Simulation summary

trigonal K₃U₂ZrO₉ (space group P3m1, trigonal) by r2SCAN+U → K RMS displacement per axis at 298 K 0.111 Å, U RMS displacement per axis at 298 K 0.051 Å, Zr RMS displacement per axis at 298 K 0.057 Å, O RMS displacement per axis at 298 K 0.108 Å
C2H2O4Pb (space group P212121) by r2SCAN+rVV10 → Pb RMS displacement per axis at 298 K 0.124 Å, H RMS displacement per axis at 298 K 0.230 Å, C RMS displacement per axis at 298 K 0.131 Å, O RMS displacement per axis at 298 K 0.149 Å
rhombohedral MgMn(CO₃)₂ (space group R3̄, rhombohedral) by r2SCAN+U → Mg RMS displacement per axis at 298 K 0.077 Å, Mn RMS displacement per axis at 298 K 0.081 Å, C RMS displacement per axis at 298 K 0.073 Å, O RMS displacement per axis at 298 K 0.086 Å
BaCu2(AsO4)2 (space group P21/c) by r2SCAN meta-GGA → Ba RMS displacement per axis at 298 K 0.109 Å, Cu RMS displacement per axis at 298 K 0.101 Å, As RMS displacement per axis at 298 K 0.078 Å, O RMS displacement per axis at 298 K 0.109 Å
rhombohedral NaTmS₂ (space group R3̄m, rhombohedral) by r2SCAN meta-GGA → Na RMS displacement per axis at 298 K 0.127 Å, Tm RMS displacement per axis at 298 K 0.083 Å, S RMS displacement per axis at 298 K 0.087 Å
rhombohedral Cu₃NbSeS₃ (space group R3m, rhombohedral) by r2SCAN meta-GGA → Cu RMS displacement per axis at 298 K 0.120 Å, Nb RMS displacement per axis at 298 K 0.078 Å, Se RMS displacement per axis at 298 K 0.099 Å, S RMS displacement per axis at 298 K 0.099 Å
rhombohedral AgSiP (space group R3m, rhombohedral) by r2SCAN meta-GGA → Ag RMS displacement per axis at 298 K 0.189 Å, Si RMS displacement per axis at 298 K 0.091 Å, P RMS displacement per axis at 298 K 0.089 Å
NbO(PO4) (space group P4/n) by r2SCAN meta-GGA → Nb RMS displacement per axis at 298 K 0.059 Å, P RMS displacement per axis at 298 K 0.065 Å, O RMS displacement per axis at 298 K 0.093 Å
monoclinic Na₂Ti₃Cl₈ (space group C2/m, monoclinic) by r2SCAN+U → Na RMS displacement per axis at 298 K 0.161 Å, Ti RMS displacement per axis at 298 K 0.124 Å, Cl RMS displacement per axis at 298 K 0.136 Å
tetragonal CsNaTe (space group P4/nmm, tetragonal) by r2SCAN+rVV10 → Cs RMS displacement per axis at 298 K 0.170 Å, Na RMS displacement per axis at 298 K 0.160 Å, Te RMS displacement per axis at 298 K 0.142 Å
monoclinic KAgP₂O₆ (space group P2₁/c, monoclinic) by r2SCAN meta-GGA → K RMS displacement per axis at 298 K 0.150 Å, Ag RMS displacement per axis at 298 K 0.145 Å, P RMS displacement per axis at 298 K 0.113 Å, O RMS displacement per axis at 298 K 0.141 Å
cubic Pd₃In₇ (space group Im3̄m, cubic) by r2SCAN meta-GGA → Pd RMS displacement per axis at 298 K 0.087 Å, In RMS displacement per axis at 298 K 0.108 Å